DFT results

| Compound | Space group | System | Method | Remark | Calculated band gap [eV] | measured |
|---|---|---|---|---|---|---|
| orthorhombic Ta<sub>2</sub>CSi | Pmn2<sub>1</sub>, No. 31 | - | r²SCAN+SOC | - | 0.00 | - |
| Sr2Ni2Ru2Si3Ge | C2 | -0.75% biaxial strain in the (001) plane | HSE06 | - | 0.00 | - |
| trigonal MgCdZn<sub>4</sub>O<sub>6</sub> | P3m1, No. 156 | - | LDA | - | 0.30 | - |
| rhombohedral TaSe<sub>2</sub> (tantalum diselenide) | R-3m, No. 166 | (0001)-plane biaxial strain: +1% | revTPSS | - | 0.00 | unstrained TaSe2 (phase not stated): band gap = 0 eV (a metal, no gap) |
| TiTaWRu | P4mm | - | N12-SX | - | 0.00 | - |
| B1 cesium fluoride | - | - | evGW0@PBEsol | - | 8.89 | band gap = 9.8 eV (single crystal, direct) |
| tetragonal RuRh<sub>3</sub> | I4/mmm, No. 139 | - | r²SCAN+D3(BJ)-ATM | - | 0.00 | - |
| monoclinic Na<sub>2</sub>YBiO<sub>4</sub> | P2/m, No. 10 | pressurized to 2.5 GPa | HSE06 | - | 3.16 | - |
| orthorhombic BaAg<sub>2</sub>SnS<sub>4</sub> | I222, No. 23 | ε_[010] = -1.2%, uniaxial | GW (G₀W₀@HSE06) | - | 1.76 | unstrained BaAg2SnS4 (orthorhombic, I222): band gap = 1.88 eV (single crystal) |
| TaIrSi | F-43m | - | mBJ | - | 0.96 | - |
| orthorhombic V<sub>4</sub>NiGa | Cmmm, No. 65 | fixed V<sub>4</sub>AuGa cell | HISS | doubtful: the cell isn't fully relaxed | 0.00 | - |
| rhombohedral Ca<sub>2</sub>NCl (calcium nitride chloride) | R-3m, No. 166 | - | PBEsol | - | 2.24 | - |
| CaMgAsCl | R-3m | at 1.5 GPa | HSE06+D3 | - | 2.66 | - |
| Ti4C3N | Cmmm | - | HSE03+SOC | - | 0.00 | - |
| NbNi6Al | P-6m2 | - | r2SCAN | - | 0.00 | - |
| orthorhombic MgHf<sub>2</sub>O<sub>5</sub> | Cmcm, No. 63 | - | r2SCAN | - | 5.42 | - |
| monoclinic BaSiP<sub>2</sub>O<sub>8</sub> | C2/m, No. 12 | - | evGW@r²SCAN | - | 8.83 | - |
| cubic Be<sub>4</sub>SeO<sub>7</sub> | F-43m, No. 216 | - | QSGW | - | 3.85 | - |
| Hf3TaN4 | Pmm2 | - | HSE06 | - | 0.00 | - |
| tetragonal Rb<sub>2</sub>Sc<sub>2</sub>F<sub>4</sub>Br<sub>3</sub>Cl | I4mm, No. 107 | (001)-plane biaxial strain: -3% | LDA | - | 3.40 | - |
| tetragonal B<sub>4</sub>CO<sub>4</sub> | I-4, No. 82 | pressurized to 10 GPa | r2SCAN | - | 6.13 | - |
| monoclinic BiFeO<sub>3</sub> (BFO) | Pm, No. 6 | - | PBEsol | not the ground state | 0.00 | - |
| cubic TiNbTa<sub>4</sub> | F-43m, No. 216 | - | TPSS | - | 0.00 | - |
| hexagonal W<sub>4</sub>NiGaC<sub>2</sub> | P-6m2, No. 187 | - | HSE06 | - | 0.00 | - |
| tetragonal NaLiSeO<sub>4</sub> | I-4, No. 82 | - | DSH | - | 9.41 | - |
| monoclinic Cs<sub>3</sub>RbAu<sub>2</sub>P<sub>2</sub> | Pm, No. 6 | - | vdW-DF-cx | - | 0.75 | - |
| monoclinic AlNbO<sub>4</sub> (aluminium niobate) | P2<sub>1</sub>/c, No. 14 | - | RS-DDH | - | 3.65 | - |
| orthorhombic GeSi<sub>5</sub> | Imm2, No. 44 | - | HSE06 | - | 1.13 | - |
| Mg3ZnSe4 | Cmmm | - | r2SCAN | - | 0.90 | - |
| rhombohedral In<sub>5</sub>NP<sub>4</sub> | R3m, No. 160 | - | HISS | - | 0.29 | - |
| tetragonal Al<sub>2</sub>BAs<sub>3</sub> | I-4m2, No. 119 | (001)-plane biaxial strain: -0.75% | LDA | - | 0.86 | - |
| tetragonal Cu<sub>2</sub>InGaS<sub>4</sub> | I-4, No. 82 | - | HSE06 | - | 1.71 | - |